Computed values

α-SiO2 (cristobalite) (101) functionalized with 4.9 NH2 groups per nm², etch step (*O)3SiF + H2O(g) → (*O)2SiF(OH) + *OH (H2O breaking the Si-O back bond), 1.63 nm² cell
functional: r²SCAN+rVV10
remark: the surface is metastable, as it has a lower form
highest occupied level of the slab relative to the vacuum level before reaction: -5.86 eV
pre-reaction lowest unoccupied energy level of the slab with respect to vacuum: -0.60 eV
change in surface-normal dipole per cell at the TS vs. the pre-reaction surface (outward positive): -0.01 e Å

(2×1) Si(100) with one iodine atom chemisorbed on each atom of the surface dimers, etch step (*Si)2(*SiI)SiI + Cl2(g) → (*Si)2SiICl + *SiICl (Cl2 breaking the Si-Si dimer bond), 1.18 nm² cell
functional: r²SCAN+rVV10
remark: includes the strain of a crowded layer; its k-points omit Γ, so the gap may be too wide
highest occupied level of the slab relative to the vacuum level before reaction: -5.53 eV
pre-reaction lowest unoccupied energy level of the slab with respect to vacuum: -4.13 eV